First-principles data

AM05 gives Ag4Hf4ScY3 in Cm, #8 (remark: doubtful: it includes the strain energy of another functional's geometry) a mixing enthalpy with respect to Cmcm ScHfAg and Cmcm YHfAg of 7.494 meV per atom.